DFT results

[r²SCAN ΔSCF on r²SCAN+rVV10 geometries] OH-terminated α-cristobalite SiO2(101) bearing 4.9 single Si–OH groups per square nanometer, C atom (in a molecule with no bond to the surface; bonded to N and 3 C) of intact adsorbed tBuNH2, coverage 0.61 per nm² (remark: not checked against measurements): core-level C 1s binding-energy shift (relative to C bonded to N and 3 C in gaseous tBuNH2) = 0.16 eV, initial-state part of the C 1s shift (relative to C bonded to N and 3 C in gaseous tBuNH2) = 0.82 eV, final-state (screening) part of the C 1s shift (relative to C bonded to N and 3 C in gaseous tBuNH2) = -0.66 eV
[PBEsol ΔSCF on r²SCAN+rVV10 geometries] 2×1-reconstructed Si(100) slab with both atoms of every dimer singly H-terminated, C atom (in C5H7CuO2; bonded to O and 2 C; one of 2 alike) of the adsorbed product of the step Si-H* + Cu(acac)2 → Si-Cu(acac)* + Hacac, coverage 0.85 per nm² (remark: not checked against measurements; the product may have lower forms; less sure, as electrons probably drifted into a level that the hole pulls down): C 1s chemical shift referenced to the carbon atom bonded to 4 H in the free CH4 molecule = 0.25 eV
[HSE06 ΔSCF on r²SCAN+rVV10 geometries] (-111)-oriented monoclinic ZrO2 with a hydroxylated surface holding 2.3 terminal OH, 2.3 bridged OH and 2.3 H2O per square nanometre, C atom (in C2H5Zn; bonded to 2 H, C and Zn) of the adsorbed product of the step O-H* + ZnEt2 → O-ZnEt* + C2H6, coverage 0.75 per nm² (remark: not checked against measurements; the product may have lower forms): ΔE_B(C 1s) vs. C bonded to 2 H, C and Zn in the free ZnEt2 molecule = -0.97 eV
[PBEsol ΔSCF on r²SCAN+rVV10 geometries] hydroxylated α-Al2O3(1-102) (4.1 terminal OH/nm², 4.1 bridging OH/nm²), C atom (bonded to 2 H, O and C) of intact adsorbed EtOH, coverage 0.82 per nm² (remark: not checked against measurements): C 1s binding energy shift relative to gas-phase C2H5OH (C bonded to 2 H, O and C) = -0.64 eV